Simulation summary

Crystal & System & Functional & Result \\
\hline
one N2 molecule on free-standing graphene with a divacancy whose 4 rim atoms are replaced by O & at the saddle point for passage through the sheet & r2SCAN+rVV10 & center-of-mass distance from the midplane of the sheet 0.00 Å; lateral distance of the center of mass from the defect center 0.00 Å; acute angle between the molecule's axis and the sheet's normal 26 degrees; Bader charge of the molecule -0.02 e; nearest N–O distance (N in the molecule, O in the sheet) 2.30 Å; N-N bond length in the molecule 1.097 Å \\
single CO₂ molecule on pristine unsupported hexagonal BL SiO₂ & in its well within the opening & r2SCAN+rVV10 & center-of-mass distance from the midplane of the sheet 2.51 Å; acute angle between the molecule's axis and the sheet's normal 0 degrees; Bader charge of the molecule -0.04 e; nearest C–O distance (C in the molecule, O in the sheet) 2.69 Å; longest C-O bond length in the molecule 1.180 Å; pore dilation (average lateral displacement of the closest sheet atoms away from the guest species) 0.02 Å \\